DFT results

CaMgSi₂O₆ (amorphous), reaction Si-O + H2O → Si-OH + H-O of one molecule with one Si-O bond, local geometry of one site picked for a low-energy final state: 1.91 Å bond from the attacked Si (5 O ligands) to the leaving O (bound to 2 Si and 1 Mg, angles to the bond 93° and 138°) / r2SCAN+rVV10 (remark: a learned potential made the glass; other bonds change too) / ZPVE contribution to the reactant-complex energy (w.r.t. the infinitely separated molecule and glass): 0.13 eV / ZPE(products) − ZPE(free reactant molecule) − ZPE(empty glass): 0.09 eV
Pt₅Al₃ [Pbam] / RPBE//rev-vdW-DF2 / enthalpy of formation at 298 K (harmonic approximation): -0.894 eV/atom
surface reaction NH₂N_ads → NH₂_ads + N_ads on single-crystal Mo(110) / r2SCAN+rVV10//rev-vdW-DF2 (remark: not checked against measurements) / ΔE_r (each adsorbed species calculated separately): -1.99 eV
monoclinic hafnium oxide, Hf-site vacancy, total magnetic moment 1 μB for q = -1 and 0 μB for q = -2, metastable configuration at q = -1 / HISS (remark: one charge is never the lowest (negative U); such values missed their lab check) / vertical transition energy for radiative electron capture, initial charge state -1: 2.25 eV / vertical defect-to-conduction-band transition energy, initial charge -2: 5.64 eV